crystal & symmetry & system & theory & remark & result \\
\hline
charge-compensated Eu-doped tetragonal ZrO$_{2}$ (P42/nmc) with Eu on 12.5% of cation sites and vacancies on 3.12% of O sites & - & σ = 0, single SQS configuration, Zr$_{28}$Eu$_{4}$O$_{62}$ & LDA & the same calculation in r2SCAN+rVV10 missed its lab check; a more distorted form of the stress-free polar phase is lower & ΔE relative to the polar Pca2_1 phase -72.7 meV per formula unit \\
otherwise H-passivated Ge(110) surface & - & reaction I* + H* → HI(g) (recombinative desorption) at two bonded surface atoms (Ge-I and Sn-H), in-plane supercell area 1.36 nm² & transition-state theory on rev-vdW-DF2//r2SCAN+rVV10 & r2SCAN+rVV10 missed its lab check on barriers; the products lie above the transition state & log10 of the rate constant in s⁻¹ at 300 °C 2.1; log10 of the rate constant in s⁻¹ at 400 °C 3.7; log10 of the rate constant in s⁻¹ at 500 °C 4.9 \\
a Si vacancy near the interface of nitrided SiO2 on Si0.75Ge0.25(110) strained to Si & - & 8.5 Å into the Si0.75Ge0.25 from interface 1, at a site bonded to 3 Ge + 1 Si & HSE & one site in one model & net spin magnetic moment in charge state -3 1 μ_B; shortest distance between neighboring atoms across the vacancy, Si-Ge, charge state -3 3.11 Å; largest local magnetic moment by Hirshfeld analysis, on Si, charge state -3 0.30 μ_B \\
C_O with an additional F near the a-SiO$_{2}$/a-InGaZnO$_{4}$ interface, model 2 & - & z = 1.9 Å into amorphous InGaZnO$_{4}$, with z = 0 at interface 1 & TASK & one site in one model; one charge is only metastable; the glass itself may hold the carrier; includes a wider rearrangement of the stack; an unsure charge correction; its depth differs with its charge; the same calculation in HSE06 missed its lab check & ε(+5/+3) − E$_{VBM}$, a-InGaZnO$_{4}$ 2.93 eV \\
non-crystalline In-Ga oxide of metal composition In:Ga = 3:1 & - & O atom (bonded to 4 In; 3.67 Å from the defect) at an O vacancy holding two H (charge +2; as one H on metal and a hydroxyl; the missing O was bonded to 2 In and 2 Ga; nearest metals Ga at 1.8 Å, In at 2.4 Å, Ga at 2.4 Å, In at 2.4 Å and Ga at 3.4 Å) & r²SCAN & not checked against measurements; a learned potential made the glass; without the cell's charged background, about 0.2 eV higher per unit of positive charge; with the core hole its sign may differ & O 1s binding energy shift in the initial-state approximation, relative to the O mean in the pristine film 0.01 eV; O 1s binding energy shift in the initial-state approximation, relative to the same atom without the defect 0.13 eV \\
the reaction Ir(EtCp)(chd)* → Ir(chd)* + (EtCp)* on Ir(211) precovered with 7.7 O per nm² & - & 1.82 nm² cell, chd: 1,3-cyclohexadiene & harmonic transition-state theory on rev-vdW-DF2 & this method missed its lab check on clean surfaces' barriers; an adsorbate's ring lies on the surface, and has nearly left its metal; the barrier may be too high, as the path starts above the reactants' lowest state; may be too fast, as any rise to the separated fragments isn't counted & base-10 logarithm of the forward reaction rate constant in s⁻¹ at 200 °C 7.7; base-10 logarithm of the forward reaction rate constant in s⁻¹ at 300 °C 8.8; base-10 logarithm of the forward reaction rate constant in s⁻¹ at 400 °C 9.5 \\
a bilayer of BiTeBr (Br-Bi-Te from the bottom) on BiTeBr (Te-Bi-Br from the bottom) in AbC CaB stacking & - & sites lettered from the bottom, anions in capitals & rev-vdW-DF2 & not checked against measurements; sensitive to the choice of valence shells & bilayer energy minus that of the AbC AbC stacking sequence 78.74 meV per unit cell; interlayer gap Δz between the interfacial atomic planes 3.721 Å \\
hexagonal cobalt & P6$_{3}$/mmc & interstitial He ($\mathrm{He_{i}}$) diffusion, spin-polarized, FM order & PBEsol on rescaled RPBE geometries & not checked against measurements & classical energy barrier to three-dimensional migration (no ZPE) 0.18 eV; activation energy for three-dimensional migration including RPBE zero-point energy 0.16 eV \\